Simulation summary

With DFT (LDA), we obtain for hexagonal CaNi3Al2 intermetallic (P6/mmm) a density of states within about 0.4 eV of the Fermi level of 0.449 states/eV per atom.

Calculations on Ta2Co6B (Fm-3m) with PBEsol+SOC yield a magnetic moment of 0.08 μB per atom.

Calculations on tetragonal ScZr3Cu4 intermetallic (P4/mmm) with r²SCAN-L (remark: doubtful: it includes the strain energy of another functional's geometry) yield a formation energy of -0.13 eV per atom.

With TM, we obtain for Au2GeO3 (Cc) a median energy of the optical transitions of 5.148 eV.

With r²SCAN+D3(BJ)-ATM, we obtain for a (110) slab of tetragonal Hf3Pd5 intermetallic (P4/mmm) (9.6 Å slab) a work function of 4.21 eV.

Calculations on tetragonal lanthanum vanadium nickel phosphide LaVNiP2 (I-4m2) with optPBE-vdW yield a density of states within about 0.2 eV of the Fermi level of 0.693 states/eV per atom, a spin polarisation near the Fermi level of 9.74 % and a largest spin moment on one atom of 1.176 μB.

With DFT-r2SCAN, we obtain for RuCoCu2Al4 (P4mm) a density of states within about 0.4 eV of the Fermi level of 0.271 states/eV per atom, a spin polarisation near the Fermi level of 3.55 % and a largest spin moment on one atom of 0.688 μB.

Calculations on orthorhombic Ag1 S1 Sc1 Se2 Sr1 (Cmcm) with PET-OMat-S (machine-learned potential) yield a volume of 23.3 Å³ per atom.

With DFT (LDA), we obtain for V_La⁰ in orthorhombic lanthanum platinum copper silicide La2Pt4CuSi3 (C222) (40 atoms per supercell, pure elements as reference) (remark: doubtful: it includes the strain energy of another functional's geometry) a formation energy of 5.01 eV.

With DFT-PBEsol, we obtain for monoclinic Cs3 F2 H4 K3 (C2) a mean electronic relative permittivity of 2.788 and a long-wavelength refractive index (mean over directions) of 1.670.

Calculations on a (101) slab of tetragonal RuPt5 intermetallic (P4/mmm) (8.0 Å slab) with HSE12 (remark: doubtful: it includes the strain energy of another functional's geometry) yield a surface energy of 2.19 J/m².

Calculations on a (110) film of HfZrCSi (about 12 Å thick (on the ordered crystal's own axes), with Al for the outermost Si) with DFT-r2SCAN yield a density of states within about 0.2 eV of the Fermi level of 0.453 states/eV per atom.